{"formula": "hexagonal YNiP", "sg": "P-6m2", "xc": "DFT-r2SCAN", "worst-axis ρ_0λ [×10⁻¹⁶ Ω m²]": 49.3}
{"formula": "tetragonal MnNi2Rh", "sg": "I-4m2", "xc": "DFT-r2SCAN", "worst-axis ρ_0λ [×10⁻¹⁶ Ω m²]": 11.5}
{"formula": "orthorhombic Ni2Pd6Zn", "sg": "Fmmm", "xc": "DFT-r2SCAN", "worst-axis ρ_0λ [×10⁻¹⁶ Ω m²]": 12.3, "transport spin polarisation [%]": 45}
{"formula": "TiRh2Cu", "sg": "P4/mmm", "xc": "DFT-r2SCAN", "worst-axis ρ_0λ [×10⁻¹⁶ Ω m²]": 16.0}
{"formula": "Ba2AlSn2", "sg": "C2/m", "xc": "DFT-r2SCAN", "worst-axis ρ_0λ [×10⁻¹⁶ Ω m²]": 175}
{"formula": "hexagonal BaSr2Al5", "sg": "P63/mmc", "xc": "DFT-r2SCAN", "worst-axis ρ_0λ [×10⁻¹⁶ Ω m²]": 32.6}
{"formula": "orthorhombic NbZnAl", "sg": "Amm2", "xc": "DFT-r2SCAN", "worst-axis ρ_0λ [×10⁻¹⁶ Ω m²]": 37.5}
{"formula": "orthorhombic TaAlGe", "sg": "Fdd2", "xc": "DFT-r2SCAN", "worst-axis ρ_0λ [×10⁻¹⁶ Ω m²]": 18.3}
{"formula": "Zr3Cu2In3", "sg": "P-62m", "xc": "DFT-r2SCAN", "worst-axis ρ_0λ [×10⁻¹⁶ Ω m²]": 24.7}
{"formula": "orthorhombic Pd5Pt6Au", "sg": "Immm", "xc": "DFT-r2SCAN", "worst-axis ρ_0λ [×10⁻¹⁶ Ω m²]": 6.79, "transport spin polarisation [%]": 13}
{"formula": "monoclinic Pd8In2Bi", "sg": "C2/m", "xc": "DFT-r2SCAN", "worst-axis ρ_0λ [×10⁻¹⁶ Ω m²]": 14.4}
{"formula": "Ni6RhPt", "sg": "P4/mmm", "xc": "DFT-r2SCAN", "worst-axis ρ_0λ [×10⁻¹⁶ Ω m²]": 7.05, "transport spin polarisation [%]": 35}
{"formula": "BaGe5", "sg": "Imma", "xc": "DFT-r2SCAN", "worst-axis ρ_0λ [×10⁻¹⁶ Ω m²]": 110}
{"formula": "hexagonal Zr2Fe3Al", "sg": "P63/mmc", "xc": "DFT-r2SCAN", "worst-axis ρ_0λ [×10⁻¹⁶ Ω m²]": 44.2}
{"formula": "monoclinic Nb5In2", "sg": "C2/m", "xc": "DFT-r2SCAN", "worst-axis ρ_0λ [×10⁻¹⁶ Ω m²]": 24.2}
{"formula": "tetragonal PtCrO4", "sg": "I41md", "xc": "DFT-r2SCAN", "worst-axis ρ_0λ [×10⁻¹⁶ Ω m²]": 31.8, "transport spin polarisation [%]": 100}
{"formula": "monoclinic Ni8Ga2Sb", "sg": "C2/m", "xc": "DFT-r2SCAN", "worst-axis ρ_0λ [×10⁻¹⁶ Ω m²]": 11.2}
{"formula": "tetragonal Pd8Sn2As", "sg": "P4/mmm", "xc": "DFT-r2SCAN", "worst-axis ρ_0λ [×10⁻¹⁶ Ω m²]": 22.2}
{"formula": "tetragonal BaMg2AgGa", "sg": "I4mm", "xc": "DFT-r2SCAN", "worst-axis ρ_0λ [×10⁻¹⁶ Ω m²]": 20.6}
{"formula": "rhombohedral Sc4Ru2PdIn", "sg": "R-3m", "xc": "DFT-r2SCAN", "worst-axis ρ_0λ [×10⁻¹⁶ Ω m²]": 21.5}
{"formula": "monoclinic BaMg3Zn", "sg": "P21/m", "xc": "DFT-r2SCAN", "worst-axis ρ_0λ [×10⁻¹⁶ Ω m²]": 21.8}
{"formula": "orthorhombic Zr6MoRu5", "sg": "Cmmm", "xc": "DFT-r2SCAN", "worst-axis ρ_0λ [×10⁻¹⁶ Ω m²]": 15.3}
{"formula": "orthorhombic MgAu4", "sg": "Imma", "xc": "DFT-r2SCAN", "worst-axis ρ_0λ [×10⁻¹⁶ Ω m²]": 13.6}
{"formula": "hexagonal La6Ni4RuAl3Sn", "sg": "P-6m2", "xc": "DFT-r2SCAN", "worst-axis ρ_0λ [×10⁻¹⁶ Ω m²]": 41.1}
{"formula": "Sr2Pd3ZnGa4", "sg": "P-4m2", "xc": "DFT-r2SCAN", "worst-axis ρ_0λ [×10⁻¹⁶ Ω m²]": 27.8}
{"formula": "ScHf2Ir3", "sg": "P4/mmm", "xc": "DFT-r2SCAN", "worst-axis ρ_0λ [×10⁻¹⁶ Ω m²]": 20.6}
{"formula": "rhombohedral PdTi3Te6", "sg": "R-3", "xc": "DFT-r2SCAN", "worst-axis ρ_0λ [×10⁻¹⁶ Ω m²]": 33.3}
{"formula": "orthorhombic CoRh2Se2", "sg": "Ibam", "xc": "DFT-r2SCAN", "worst-axis ρ_0λ [×10⁻¹⁶ Ω m²]": 55.6}
{"formula": "hexagonal Sc3Zr", "sg": "P63/mmc", "xc": "DFT-r2SCAN", "worst-axis ρ_0λ [×10⁻¹⁶ Ω m²]": 29.7, "transport spin polarisation [%]": -49}
{"formula": "monoclinic LaYbAl3O7", "sg": "P21", "xc": "DFT-r2SCAN", "worst-axis ρ_0λ [×10⁻¹⁶ Ω m²]": 402}
{"formula": "ZrNiPd", "sg": "C2/m", "xc": "DFT-r2SCAN", "worst-axis ρ_0λ [×10⁻¹⁶ Ω m²]": 22.1}
{"formula": "monoclinic W2Rh5Pt5", "sg": "C2/m", "xc": "DFT-r2SCAN", "worst-axis ρ_0λ [×10⁻¹⁶ Ω m²]": 17.2}